thermal ALD of nickel on a Ni(111) surface from Ni(iPr-dad)2 (iPr-dad = 1,4-diisopropyl-1,4-diazabutadiene) followed by HCHO, doses: 10 Pa for 2 s then 100 Pa for 10 s, with 5 s purges, iPr-dad: 1,4-diisopropyl-1,4-diazabutadiene; a mean-field microkinetic model on r2SCAN+rVV10//rev-vdW-DF2 (worse than guessing on published processes) (remark: this model missed its lab check; the model has no sink for the precursor's carbon, so any that stays limits growth; no growth of Ni, with solid C favoured; that may be false, as this functional puts deposition too far uphill); net Ni gain per ALD cycle at a substrate temperature of 100 °C 0.00 atoms/nm²; net Ni gain per ALD cycle at a substrate temperature of 200 °C 0.00 atoms/nm²; net Ni gain per ALD cycle at a substrate temperature of 300 °C 0.13 atoms/nm²; net Ni gain per ALD cycle at a substrate temperature of 400 °C 0.00 atoms/nm²
thermal ALD of NiSi on Ni/Si-terminated NiSi(111) from NiCl2, then SiH2I2, doses: 10 Pa for 2 s then 100 Pa for 10 s, with 5 s purges; a mean-field microkinetic model on optB88-vdW//rev-vdW-DF2 (worse than guessing on published processes) (remark: this model missed its lab check; growth may be false or begin too cold, as the functionals may put it too far downhill; growth from the precursor alone may be false; some by-products' volatility is assumed; self-limited growth, off the film's composition); net Ni gain per ALD cycle at a substrate temperature of 200 °C 0.67 atoms/nm²; net Si gain per ALD cycle at a substrate temperature of 200 °C 0.00 atoms/nm²